Computed values

## the reaction WCl* → W* + Cl* on Si-terminated tetragonal WSi2(112) precovered with 14.5 O per nm², 1.24 nm² cell
r2SCAN+rVV10//rev-vdW-DF2 results
remark: the same calculation in rev-vdW-DF2 missed its lab check on clean surfaces' barriers; the surface itself rearranges; the layer rearranges into a higher form than its reference, and a lower one may exist; the layer has a lower arrangement that the search missed; the barrier may be too high, as the path starts above the reactants' lowest state; may include a further rebuilding of the surface; no saddle, and the path may rise further
energy of the highest point on the proposed path relative to the adsorbed reactant: 1.11 eV

## reaction AlH2(Me-amd)* → AlH2* + Me-amd* on Al-terminated Ni2Al3(10-11), Me-amd: N,N'-dimethylacetamidinate
optB88-vdW//rev-vdW-DF2 results
remark: the same calculation in rev-vdW-DF2 missed its lab check; the barrier may be far too high, as the path may not begin at the reactant's lowest pose; no saddle, as the path falls straight to the products
energy of the highest point on the proposed path relative to the adsorbed reactant: 0.63 eV
E_max of the proposed path vs. gas-phase reactant: -2.38 eV

## Si2H6* → SiH3SiH2* + H* over Si-terminated TaSi2(10-12) in the presence of 7.9 CH3O per nm², 1.53 nm² surface supercell
r2SCAN+rVV10//rev-vdW-DF2 results
remark: the same calculation in rev-vdW-DF2 missed its lab check on clean surfaces' barriers; the surface itself rearranges; the layer rearranges into a lower form than its reference; an adsorbed state may be short-lived; it may split as it lands; the layer has a lower arrangement that the search missed; counts from the reactant's rearranged layer; the top may be too high, as its layer is in a higher form than the reactant's; the search may have missed a lower arrangement of the layer; may include a further rebuilding of the surface; the barrier may be far too high, as the top wasn't joined to the reactant; no saddle, as the path falls straight to the products
energy of the highest point on the proposed path relative to the adsorbed reactant: 0.56 eV